Task: estimate the RPBE on rescaled r2SCAN geometries result for a free-standing [10-10] NW (diameter 0.77 nm) of rhenium (P6_3/mmc, no. 194) (15 atoms in one repeat length) (remark: this method missed its lab check on elements' work functions).
Answer: Φ 4.10 eV

Q: What does PBEsol on rescaled r2SCAN geometries give for a free-standing 0.89 nm thick (100) film of TaC (Fm-3m) (4 atomic layers) (remark: this method missed its lab check on elements' work functions)?
A: The Φ is 3.62 eV.

Q: What does r2SCAN+rVV10 give for initially bare Rh(111), after adsorbing 1.3 I per nm² (0.75 nm² cell) (remark: its electronic state is in doubt; r2SCAN+rVV10's magnetism here may be an artefact; this method missed its lab check on level shifts)?
A: The electron work function is 4.85 eV and the shift in work function (ΔΦ) caused by the surface modification is -0.39 eV.

Task: estimate the PBEsol on rescaled r2SCAN geometries result for a freestanding 3.04 nm thick membrane with (111) surface orientation, made of zirconium nitride (Fm-3m, no. 225) (23-atomic-layer slab with two Zr-terminated surfaces) (remark: this method missed its lab check on elements' work functions).
Answer: Φ 4.47 eV

Task: estimate the PBEsol on rescaled r2SCAN geometries result for a free-standing 0.59 nm thick (101) film of MoSi2 (I4/mmm) (6 atomic layers, both faces Si-terminated and cut 0.99 Å above the next Mo layer, with 7.4 N atoms/nm² adsorbed in an ordered layer on the top face) (remark: this method missed its lab check on elements' work functions; partly reconstructed from the ideal cut).
Answer: average work function of the top and bottom surfaces 4.82 eV

Task: estimate the PBEsol on rescaled r2SCAN geometries result for a free-standing 1.83 nm thick (110) film of TiAl (P4/mmm) (indices of the four-atom cell, 13 atomic layers, both faces Al-terminated) (remark: this method missed its lab check on elements' work functions).
Answer: Φ 4.18 eV

Task: estimate the PBEsol on rescaled r2SCAN geometries result for a free-standing 1.78 nm thick (10-11) film of Ti (P63/mmc) (16 atomic layers, both faces Ti-terminated and cut 0.37 Å above the next layer) (remark: this method missed its lab check on elements' work functions).
Answer: Φ 4.20 eV

Q: What does PBEsol on rescaled r2SCAN geometries give for a free-standing [111] NW (diameter 0.42 nm) of tantalum nitride (Fm-3m, no. 225) (modeled as a periodic Ta5N5 cell of 10 atoms) (remark: this method missed its lab check on elements' work functions; counted from a Fermi level inside its gap)?
A: The Φ is 3.78 eV.

Q: What does PBEsol on rescaled r2SCAN geometries give for a freestanding 0.48 nm thick membrane with (110) surface orientation, made of zirconium disilicide (Cmcm, no. 63) (8 atomic planes, both surfaces truncated at the Si plane 0.37 Å above the next Si plane) (remark: this method missed its lab check on elements' work functions; partly reconstructed from the ideal cut)?
A: The Φ is 4.63 eV.

Q: What does r2SCAN+rVV10 give for initially clean Pd(111) after adsorption of 3.8 Cl atoms per nm² (A = 0.79 nm² per surface cell) (remark: its electronic state is in doubt; r2SCAN+rVV10's magnetism here may be an artefact; this method missed its lab check on level shifts)?
A: The electron work function is 5.58 eV and the shift in work function (ΔΦ) caused by the surface modification is 0.33 eV.

Q: What does RPBE on rescaled r2SCAN geometries give for a freestanding 3.08 nm thick membrane with (001) surface orientation, made of diplatinum silicide (I4/mmm, no. 139) (21-atomic-layer slab with two Si-terminated surfaces) (remark: this method missed its lab check on elements' work functions)?
A: The Φ is 4.76 eV.

Task: estimate the RPBE on rescaled r2SCAN geometries result for a freestanding 1.76 nm thick membrane with (0001) surface orientation, made of niobium disilicide (P6_222, no. 180) (thickness of 8 atomic planes) (remark: this method missed its lab check on elements' work functions).
Answer: Φ 3.92 eV

Q: What does PBEsol on rescaled r2SCAN geometries give for a free-standing [0001] NW (diameter 1 nm) of tantalum disilicide (P6_222, no. 180) (modeled as a periodic Ta12Si24 cell of 36 atoms) (remark: this method missed its lab check on elements' work functions; partly reconstructed from the ideal cut)?
A: The Φ is 4.53 eV.

Q: What does rev-vdW-DF2 give for an adlayer of acac on Pt(111) (1.29 nm² cell, acac: acetylacetonate)?
A: The work function at a coverage of 0.8 per nm² is 4.92 eV, the q_Bader per adsorbate (average, 0.8 nm⁻²) is -0.32 e, the work function at a coverage of 1.6 per nm² is 4.42 eV, the q_Bader per adsorbate (average, 1.6 nm⁻²) is -0.38 e, the work function at a coverage of 2.3 per nm² is 4.17 eV and the q_Bader per adsorbate (average, 2.3 nm⁻²) is -0.42 e.

Q: What does PBEsol on rescaled r2SCAN geometries give for a free-standing [2-1-10] NW (diameter 0.98 nm) of Pd2Al3 (P-3m1, no. 164) (modeled as a periodic Al12Pd8 cell of 20 atoms) (remark: this method missed its lab check on elements' work functions)?
A: The Φ is 4.22 eV.